Computed values

largely disordered AlPt on top of a-Al2O3, interfacial oxygen 4.5 nm⁻² was studied in r²SCAN with HSE06 band edges (remark: a learned potential made the glass; doubtful), where its φ_Bp equals 3.952 eV.

the F-43m InSb(110)/F-43m CdTe(110) interface was studied in r²SCAN+rVV10, where its W_sep equals 0.89 J/m^2, its shortest cross-interface distance d_min equals 2.78 Å and its dipole at the interface equals -0.12 eV.

Within r²SCAN+rVV10, the Pm-3m SrHg(110)/Pmmn CrSBr(001) interface is found to have a shortest film–substrate distance of 3.02 Å and an interfacial dipole energy of -2.50 eV.

the Pmmn Ag3Sn(100)/P21/c Sr2B2O5(100) interface was studied in r²SCAN+rVV10 (remark: this method failed a lab check: work of separation), where its W_sep equals 0.58 J/m^2.

Within r²SCAN+rVV10 with HSE06 band edges, WSi2N4 on Mo0.25W0.75S2 is found to have a conduction-band edge of WSi2N4 above that of Mo0.25W0.75S2 of 0.967 eV.

Si in place of Ga at the interface of Pt(311) on GaN(10-10) (0.67×10¹⁴ per cm²) was studied in DFT (r2SCAN) (remark: an idealized interface; this method failed its lab check on Si and Ge), where its ΔΦ_Bn (doped − undoped) equals -0.20 eV.

the C2/c BiO2(100)/Pmc21 InGaN2(010) [wurtzite (10-10)] interface was studied in r²SCAN+rVV10, where its W_sep equals 1.06 J/m^2, its shortest film–substrate distance equals 2.18 Å and its interfacial dipole energy equals -0.94 eV.

Within r²SCAN+rVV10, the Fm-3m ZrN(100)/P42/mnm MgF2(100) interface (remark: this method failed a lab check: work of separation) is found to have a W_sep of 0.60 J/m^2.

Within DFT (r2SCAN), crystalline TiAlC2 on amorphous Al2O3 with 4.5 O/nm² between them (remark: a learned potential made the glass) is found to have a work function of the metal surface exposed by separating the interface of 4.735 eV.

Within r²SCAN+rVV10, the Pbca HfO2(010)/Fm-3m Cs2TeCl6(100) interface is found to have a W_sep of 0.37 J/m^2, a shortest film–substrate distance of 2.74 Å and an interfacial dipole energy of 3.31 eV.

Within r²SCAN+rVV10, a bilayer with WSeTe on top of phosphorene is found to have an interfacial binding energy (E_b) of 19.15 meV/Å², a van der Waals gap of 3.703 Å and an interface dipole potential step of -0.15 eV.

Within DFT (r2SCAN), ScIr on InAlAs2(001) is found to have an interfacial energy γ of 0.51 J/m^2.

the Pbam Y4C5(110)/C2/m TaSb2(20-1) interface was studied in r²SCAN+rVV10, where its W_sep equals 1.67 J/m^2, its shortest film–substrate distance equals 2.33 Å and its work function of Y4C5 minus that of TaSb2 equals -1.32 eV.

Within r²SCAN with hybrid band edges, the a-Ga2Ti2O7/GaN interface (remark: a learned potential made the glass; this method failed a lab check: barrier for electrons) is found to have a conduction band offset (Ga2Ti2O7 relative to GaN) of 1.292 eV.

the In0.75Al0.25P/InAs0.1875P0.8125 heterojunction, coherently strained to (001)-oriented InP was studied in HSE06 + SOC, where its conduction-band edge of InAs0.1875P0.8125 above that of In0.75Al0.25P equals -0.419 eV, its valence-band edge of In0.75Al0.25P above that of InAs0.1875P0.8125 equals -0.174 eV, its theoretical band gap of In0.75Al0.25P equals 1.759 eV and its theoretical band gap of InAs0.1875P0.8125 equals 1.166 eV.

Within hybrid DFT (HSE06), ruthenium substitution for nickel at the NiGe(001)/Ge(001) interface (sheet concentration of 1.03×10¹⁴ atoms/cm²) (remark: the contact is strongly strained; an idealized interface; the same calculation in r2SCAN failed its lab check) is found to have an E(Ni site, 5th atomic layer of NiGe) − E(main interface site) of 0.00 eV and an energy difference ΔE (Ni site in the bulk-like region of NiGe minus main interfacial site) of 0.36 eV.